Q: What does r²SCAN+rVV10//rev-vdW-DF2 give for the reaction Al(CH3)3Br* → Al(CH3)3* + Br* on Mo(110) (remark: this method puts whole depositions too far uphill; an adsorbate has partly split; a pose with a barely broken bond is lower)?
A: The reaction energy (each species adsorbed separately) is -1.40 eV.

Task: estimate the HSE06 on r²SCAN geometries result for an O atom (bonded to 1 In, 1 Ga and 2 Zn; 3.06 Å from the defect) at an O vacancy (charge 0; the missing O was bonded to 1 Ga and 2 Zn; nearest metals Ga at 1.5 Å, Zn at 1.5 Å, Zn at 2.2 Å, Ga at 3.2 Å and Ga at 3.6 Å) in amorphous InGaZnO4 (remark: such values missed their lab check; a learned potential made the glass).
Answer: quadrupole coupling C_Q of ¹⁷O -2.80 MHz

Task: estimate the r²SCAN result for a Zn atom (with a share of the trapped electrons; neighbours O at 1.94, 1.96 and 2.12 Å; nearest metal In at 2.57 Å; 2.65 Å from the defect) at interstitial H (charge -1; as a hydroxyl; nearest metals Ga at 2.5 Å, Ga at 2.6 Å, Zn at 2.6 Å, In at 2.8 Å and Ga at 2.8 Å) in amorphous In-Ga-Zn-O (In:Ga:Zn = 1:2:1) (remark: such values missed their lab check; a learned potential made the glass; it may ionize in a larger cell; metals trap two of the electrons, and in HSE06 such forms are almost never as stable as charge +1; the sign means little, as η is near 1).
Answer: quadrupole coupling C_Q of ⁶⁷Zn -14.7 MHz and field-gradient asymmetry η 0.76

Task: estimate the HSE result for a substitutional oxygen impurity at the nitrogen site (O_N) in β-silicon nitride (charge -2, spin 1/2, on the N site with 3 Si at a mean 1.74 Å, about C1 symmetry, nucleus: Si with 4 N at 1.71 to 1.74 Å, 5.1 Å from the atom with the most spin) (remark: this charge is never the stable one; the isotropic part lacks core polarization).
Answer: isotropic ²⁹Si hyperfine coupling a -29.3 MHz and axial ²⁹Si hyperfine coupling b (A∥ = a + 2b) -1.55 MHz

Q: What does r²SCAN-D4//ωB97X-D3(BJ) give for gaseous SnF2(OH)2 (name: difluorodihydroxotin) (remark: not checked against measurements)?
A: The vertical ionization energy is 11.92 eV, the adiabatic ionization energy is 11.21 eV, the vertical electron affinity is 0.79 eV, the adiabatic electron affinity is 1.85 eV and the anion vertical detachment energy is 3.32 eV.

Task: estimate the ωB97M-V/SMD//B3LYP-D4 result for aqueous-phase scission of the indium–arsenic bond in In(OH)2(H2O)-AsH2 (a molecular model for InAs) by H2SO4 (3 further explicit waters, etchant at 1 mol/L, its parts already together, a path on which the metal first binds the new group) (remark: this method missed its lab check; a structure keeps a stray imaginary mode; includes the metal's uptake of water; the metal may hold too few waters).
Answer: electronic energy of the first transition state relative to the separated reactants (In-O forms) -135.2 kJ/mol

Q: What does PBEsol ΔSCF on r²SCAN+rVV10 geometries give for an O atom (in C7H6O; bonded to C, and to Si of the surface) of reacted benzaldehyde (inserted into a surface Si-Si bond) on Si(100)-(2×1), with one OH and one H on each dimer, and every OH on the same side of the row (coverage 0.85 per nm²) (remark: not checked against measurements; other products may be lower)?
A: The core-level O 1s binding-energy shift (relative to O bonded to C in gaseous benzaldehyde) is -1.28 eV.

Q: What does CCSD(T)//ωB97X-D3(BJ) give for the reaction ZrS(g) + e⁻ → Zr⁺(g) + S⁻(g) + e⁻ (remark: not checked against measurements; some of this molecule's thresholds have a large triples correction; a ground state's spin is unsure; an atom's spin-orbit lowering may be too small)?
A: The thermochemical threshold energy at 0 K is 10.16 eV.

Task: estimate the ωB97X-D3(BJ) result for gaseous SbCl4⁺ (singlet, cation of: antimony tetrachloride).
Answer: Hirshfeld charge on the Sb atom 0.72 e and Hirshfeld charge on each Cl atom 0.07 e

Q: What does LAK with a full core hole on r²SCAN geometries give for an O atom (neighbours In at 2.12 Å (which has 5 O), In at 2.19 Å (6 O), In at 2.22 Å (6 O), Ga at 2.22 Å (5 O)) in a-In-Ga-O (cation ratio In:Ga = 1:1) (defect-free, quenched sample 2, 1 eV broadening, energy scale calibrated to ZnO's measured peak) (remark: not checked against measurements; a learned potential made the glass)?
A: The peak cross-section of the O K-edge absorption (1st of 2 peaks) is 0.99 Mb and the peak cross-section of the O K-edge absorption (2nd of 2 peaks) is 0.82 Mb.

Q: What does r²SCAN + Boltzmann transport with a constant relaxation time give for LiRhSn4 in I4/mcm (r2SCAN structure) (remark: this method missed its lab check on Hall coefficients for a constant mean free path; a component's sign depends on the scattering that is assumed; may not be converged; so anisotropic that a polycrystal's value can lie far from the mean)?
A: The ordinary weak-field Hall coefficient at 295 K (negative if electron-like) (field along a) is 0.475 ×10⁻¹⁰ m³/C, the ordinary weak-field Hall coefficient at 295 K (negative if electron-like) (field along c) is -2.16 ×10⁻¹⁰ m³/C and the ordinary weak-field Hall coefficient at 295 K (negative if electron-like) (averaged over directions) is -0.403 ×10⁻¹⁰ m³/C.

Q: What does HSE give for a phosphorus–hydrogen defect pair (P_Si–H_i) in 4H-silicon carbide (in its lowest form at each charge) (remark: the pair may not be bound; its two charges lie on unlike sites or axes; not checked against measurements)?
A: The transition level above the valence band top at a hydrostatic volume change of -1.5% (+2/0) is 1.346 eV, the transition level above the valence band top at a hydrostatic volume change of +1.5% (+2/0) is 1.339 eV, the transition level above the valence band top at -2% biaxial strain in the (001) plane (+2/0) is 1.259 eV, the transition level above the valence band top at -1% strain under uniaxial stress along [100] in the most favourable orientation (+2/0) is 1.281 eV and the transition level above the valence band top at +1% strain under uniaxial stress along [100] in the most favourable orientation (+2/0) is 1.316 eV.

Q: What does CCSD(T)//ωB97X-D3(BJ) give for the gas-phase ion-pair formation e⁻ + SbH2Ph → SbHPh⁺ + H⁻ + e⁻ (remark: not checked against measurements)?
A: The thermochemical threshold energy at 0 K is 9.41 eV.

Task: estimate the r²SCAN ΔSCF on HSE06 geometries result for an O atom (bonded to 3 Al at 1.77 to 1.86 Å; 3.3 Å from the defect's centre; 2.4 Å into the amorphous Al2O3 from the interface) at an O vacancy with added 2 H (charge +2; 0.9 Å into the amorphous InGa3Zn2O8 from the interface) in a stack of amorphous Al2O3 on amorphous InGa3Zn2O8 (remark: atoms' shifts narrowly missed their lab check; one small model of the interface; includes a wider rearrangement of the stack; includes this model's interface dipole).
Answer: core-level O 1s binding-energy shift (relative to the mean line inside the amorphous InGa3Zn2O8 without the defect) 1.54 eV

Task: estimate the harmonic transition-state theory on r²SCAN+rVV10//rev-vdW-DF2 result for the reaction CH4* → CH3* + H* on Al-terminated θ-CuAl2(001) precovered with 8.2 CH3 per nm² (1.46 nm² cell) (remark: the same calculation in rev-vdW-DF2 missed its lab check on clean surfaces' barriers; the surface itself rearranges; the layer rearranges into a higher form than its reference, and a lower one may exist).
Answer: log10 of the backward rate constant in s⁻¹ (300 °C, per site at unit coverages) 2.7

Task: estimate the ωB97X-D3(BJ) result for the transition state of the gas-phase addition MoO2F2 + H2O → MoO(OH)2F2 (singlet path).
Answer: magnitude of the imaginary frequency 1476 cm-1 and total Hirshfeld charge on the first reactant's atoms -0.02 e

Q: What does GGA-PBEsol give for Hf-substituted perovskite CaTiO3 (1 Hf on Ti sites per 8 formula units) (stress-free, space group P1, pseudocubic axes a ≤ b ≤ c) (remark: the same calculation in r2SCAN+rVV10 missed its lab check; functionals disagree on how polar it is; the cell is polar, so this may be a frozen ferroelectric's response)?
A: The soft-mode frequency along a is 79 cm-1, the soft-mode frequency along b is 83 cm-1, the soft-mode frequency along c is 79 cm-1, the soft-mode share of the ionic permittivity along a is 0.12, the soft-mode share of the ionic permittivity along b is 0.33 and the soft-mode share of the ionic permittivity along c is 0.35.

Task: estimate the ωB97M-V//ωB97X-D3(BJ) result for the gas-phase electron-impact dissociative ionization e + SiF2(SH) → SiF(SH)⁺ + F + 2e (remark: not checked against measurements).
Answer: thermochemical threshold energy at 0 K 13.87 eV

Q: What does r²SCAN-D4//ωB97X-D3(BJ) give for the gas-phase ion-pair formation e⁻ + Te(OH)(OiPr) → Te(OH)⁻ + OiPr⁺ (rearranged) + e⁻ (remark: not checked against measurements)?
A: The thermochemical threshold energy at 0 K is 6.25 eV.

Task: estimate the r²SCAN result for platinum (Pt) in Fm-3m, no. 225 (in tension along [110], other stresses relaxed) (remark: a lower, probably false magnetic state was set aside; sensitive to the electronic smearing).
Answer: true tensile stress (at 1% tensile strain) 1.06 GPa, true tensile stress (at 1.75% tensile strain) 1.50 GPa, true tensile stress (at 2.1% tensile strain) 1.62 GPa, true tensile stress (at 2.5% tensile strain) 1.69 GPa, true tensile stress (at 3% tensile strain) 1.71 GPa and true tensile stress (at 3.8% tensile strain) 1.65 GPa

Q: What does HSE06+rVV10 on r²SCAN+rVV10 geometries give for one Mo adatom on free-standing monolayer 1H-MoS2 with two S vacancies, one per face at the closest possible separation, under 6% biaxial tensile strain (remark: not checked against measurements; assumes that the spin changes freely; leaving the opening costs more)?
A: The barrier to pass through the sheet from where it lands is 1.29 eV.

Q: What does r²SCAN+rVV10 give for P42/nmc-phase Hf0.5Zr0.5O2 with 6.25% La and 6.25% Sc cation substitution, compensated by vacancies on 3.12% of the O sites (stress-free, one quasi-random Hf14Zr14La2Sc2O62 cell) (remark: not checked against measurements; the tetragonal cell is distorted, and is tetragonal only on average)?
A: The Hill bulk modulus is 196 GPa and the Hill shear modulus is 75 GPa.

Q: What does r²SCAN + SOC give for delta-tantalum nitride in Fm-3m, no. 225 (remark: not checked against measurements; the lattice has imaginary phonons at 295 K in one or more functionals)?
A: The ballistic conductance per area (across the (001) plane) is 1.39 ×10¹⁵ S/m², the ballistic conductance per area (across the (110) plane) is 1.55 ×10¹⁵ S/m², the ballistic conductance per area (across the (111) plane) is 1.58 ×10¹⁵ S/m² and the ballistic conductance per area (mean over all planes) is 1.53 ×10¹⁵ S/m².

Q: What does HSE06-D3(BJ)//r²SCAN+rVV10 give for the reaction CH3* + H* → CH4(g) (recombinative desorption) at two neighbouring top atoms (In-CH3 and Ga-H) on (0001) surface of GaN, hydrogen-terminated away from the reaction site (H on three top atoms in four, 1.05 nm² cell) (remark: r2SCAN+rVV10 missed its lab check on barriers)?
A: The activation barrier is 2.70 eV and the reverse barrier (from the adsorbed products) is 1.71 eV.